| Compound | Space group | Case | Functional | Result |
|---|---|---|---|---|
| 3R-CuRhO2 | - | temperature: 300 | DFT-PBEsol | lattice thermal conductivity in its best direction at 300 K by the Boltzmann equation in PBEsol 63.81 W/(m K); mean lattice thermal conductivity with one isotope of each element at 300 K by the Boltzmann equation in PBEsol 63.96 W/(m K); share of the heat-carrying phonons' scattering that is by four-phonon collisions at 300 K by the Boltzmann equation in PBEsol 21 %; free path beyond which half of the heat is carried at 300 K by the Boltzmann equation in PBEsol 75.3 nm |
| tetragonal SrTh2N2F4 | I4/mmm | temperature: 300 | DFT-PBEsol | lattice thermal conductivity in its best direction at 300 K by the Boltzmann equation in PBEsol 7.92 W/(m K); lattice thermal conductivity in its worst direction at 300 K by the Boltzmann equation in PBEsol 2.41 W/(m K); ratio of the best direction's lattice thermal conductivity to the worst's at 300 K by the Boltzmann equation in PBEsol 3.29; mean lattice thermal conductivity with one isotope of each element at 300 K by the Boltzmann equation in PBEsol 6.09 W/(m K); mean width of the phonons, as a share of their frequency, at 300 K by the Boltzmann equation in PBEsol 3.1 %; share of the lattice thermal conductivity that is tunnelling between modes at 300 K by the Boltzmann equation in PBEsol 6 % |
| Ge3Si | I-42d | temperature: 300 | DFT-PBEsol | lattice thermal conductivity in its best direction at 300 K by the Boltzmann equation in PBEsol 42.44 W/(m K); lattice thermal conductivity in its worst direction at 300 K by the Boltzmann equation in PBEsol 36.72 W/(m K); ratio of the best direction's lattice thermal conductivity to the worst's at 300 K by the Boltzmann equation in PBEsol 1.16; mean lattice thermal conductivity with one isotope of each element at 300 K by the Boltzmann equation in PBEsol 45.08 W/(m K); mean width of the phonons, as a share of their frequency, at 300 K by the Boltzmann equation in PBEsol 0.4 %; free path beyond which half of the heat is carried at 300 K by the Boltzmann equation in PBEsol 564.3 nm |
| LaAlO3 | Imma | temperature: 300 | DFT-PBEsol | lattice thermal conductivity in its best direction at 300 K by the Boltzmann equation in PBEsol 9.56 W/(m K); lattice thermal conductivity in its worst direction at 300 K by the Boltzmann equation in PBEsol 8.19 W/(m K); ratio of the best direction's lattice thermal conductivity to the worst's at 300 K by the Boltzmann equation in PBEsol 1.17; mean lattice thermal conductivity with one isotope of each element at 300 K by the Boltzmann equation in PBEsol 9.08 W/(m K); mean width of the phonons, as a share of their frequency, at 300 K by the Boltzmann equation in PBEsol 2.3 %; share of the lattice thermal conductivity that is tunnelling between modes at 300 K by the Boltzmann equation in PBEsol 8 % |
| corundum-type gallium oxide | - | temperature: 300 | DFT-PBEsol | lattice thermal conductivity in its best direction at 300 K by the Boltzmann equation in PBEsol 16.29 W/(m K); lattice thermal conductivity in its worst direction at 300 K by the Boltzmann equation in PBEsol 13.87 W/(m K); ratio of the best direction's lattice thermal conductivity to the worst's at 300 K by the Boltzmann equation in PBEsol 1.17; mean lattice thermal conductivity with one isotope of each element at 300 K by the Boltzmann equation in PBEsol 14.79 W/(m K); mean width of the phonons, as a share of their frequency, in PBEsol at 300 K 2.0 %; share of the lattice thermal conductivity that is tunnelling between modes at 300 K by the Boltzmann equation in PBEsol 4 % |
| half-Heusler LiMgSb | - | temperature: 300, grain: 50 | DFT-PBEsol | lattice thermal conductivity in its best direction at 300 K by the Boltzmann equation in PBEsol 9.35 W/(m K); lattice thermal conductivity in its worst direction at 300 K by the Boltzmann equation in PBEsol 9.35 W/(m K); ratio of the best direction's lattice thermal conductivity to the worst's at 300 K by the Boltzmann equation in PBEsol 1.00; mean lattice thermal conductivity with one isotope of each element at 300 K by the Boltzmann equation in PBEsol 9.49 W/(m K); mean width of the phonons, as a share of their frequency, at 300 K by the Boltzmann equation in PBEsol 1.8 %; free path beyond which half of the heat is carried at 300 K by the Boltzmann equation in PBEsol 86.1 nm |
| tetragonal CeThRh2Sb2 | P-4m2 | temperature: 300 | DFT-PBEsol | lattice thermal conductivity in its best direction at 300 K by the Boltzmann equation in PBEsol 2.38 W/(m K); lattice thermal conductivity in its worst direction at 300 K by the Boltzmann equation in PBEsol 2.13 W/(m K); ratio of the best direction's lattice thermal conductivity to the worst's at 300 K by the Boltzmann equation in PBEsol 1.12; mean lattice thermal conductivity with one isotope of each element at 300 K by the Boltzmann equation in PBEsol 2.30 W/(m K); mean width of the phonons, as a share of their frequency, at 300 K by the Boltzmann equation in PBEsol 2.9 %; share of the lattice thermal conductivity that is tunnelling between modes at 300 K by the Boltzmann equation in PBEsol 7 % |
| monoclinic lithium uranate | C2/m | temperature: 300 | DFT-PBEsol | lattice thermal conductivity in its best direction at 300 K by the Boltzmann equation in PBEsol 20.86 W/(m K); lattice thermal conductivity in PBEsol at 300 K in the worst direction 5.53 W/(m K); ratio of the lattice thermal conductivity in PBEsol at 300 K in the best direction to that in the worst 3.8; mean lattice thermal conductivity with one isotope of each element at 300 K by the Boltzmann equation in PBEsol 11.53 W/(m K); mean width of the phonons, as a share of their frequency, at 300 K by the Boltzmann equation in PBEsol 2.5 %; share of the lattice thermal conductivity that is tunnelling between modes at 300 K by the Boltzmann equation in PBEsol 3 % |
| FrUTaO6 | P2/c | temperature: 300 | DFT-PBEsol | lattice thermal conductivity in its best direction at 300 K by the Boltzmann equation in PBEsol 1.34 W/(m K); mean lattice thermal conductivity with one isotope of each element at 300 K by the Boltzmann equation in PBEsol 1.29 W/(m K); share of the heat-carrying phonons' scattering that is by four-phonon collisions at 300 K by the Boltzmann equation in PBEsol 15 %; free path beyond which half of the heat is carried at 300 K by the Boltzmann equation in PBEsol 3.4 nm |
| monoclinic CsCuTeO3 | P2_1/m | temperature: 300 | DFT-PBEsol | lattice thermal conductivity in its best direction at 300 K by the Boltzmann equation in PBEsol 0.73 W/(m K); lattice thermal conductivity in its worst direction at 300 K by the Boltzmann equation in PBEsol 0.38 W/(m K); ratio of the best direction's lattice thermal conductivity to the worst's at 300 K by the Boltzmann equation in PBEsol 1.95; mean lattice thermal conductivity with one isotope of each element at 300 K by the Boltzmann equation in PBEsol 0.56 W/(m K); mean width of the phonons, as a share of their frequency, at 300 K by the Boltzmann equation in PBEsol 7.3 %; share of the lattice thermal conductivity that is tunnelling between modes at 300 K by the Boltzmann equation in PBEsol 36 % |
| hexagonal Sm2OSeF2 | P6_3/m | temperature: 300 | DFT-PBEsol | lattice thermal conductivity in its best direction at 300 K by the Boltzmann equation in PBEsol 5.99 W/(m K); mean lattice thermal conductivity with one isotope of each element at 300 K by the Boltzmann equation in PBEsol 3.40 W/(m K); share of the heat-carrying phonons' scattering that is by four-phonon collisions at 300 K by the Boltzmann equation in PBEsol 4 %; free path beyond which half of the heat is carried at 300 K by the Boltzmann equation in PBEsol 26.6 nm |
| tetragonal Be2ThF8 | I-4m2 | temperature: 300 | DFT-PBEsol | lattice thermal conductivity in its best direction at 300 K by the Boltzmann equation in PBEsol 2.15 W/(m K); lattice thermal conductivity in PBEsol at 300 K in the worst direction 2.01 W/(m K); ratio of the lattice thermal conductivity in PBEsol at 300 K in the best direction to that in the worst 1.1; mean lattice thermal conductivity with one isotope of each element at 300 K by the Boltzmann equation in PBEsol 2.11 W/(m K); mean width of the phonons, as a share of their frequency, at 300 K by the Boltzmann equation in PBEsol 4.6 %; free path beyond which half of the heat is carried at 300 K by the Boltzmann equation in PBEsol 12.6 nm |